Formula, Symmetry, System, Method, Remark, Result
ZnIn2SnAs4, I-42m, -, rev-vdW-DF2, -, net magnetization 0.00 μB/atom
HfBaSe3, #14, temperature: 300, Boltzmann equation in r2SCAN, -, mean phonon Γ/ω at 300 K (r2SCAN BTE) 11.96 %
LiPaO3, R3c, (01-12) surface, r²SCAN, may be polar, surface energy σ 1.49 J/m^2
Mg6Se7, #164, temperature: 300, r2SCAN+rVV10, -, lattice thermal conductivity along [001] at 300 K obtained by solving the BTE with r2SCAN force constants 1.68 W/mK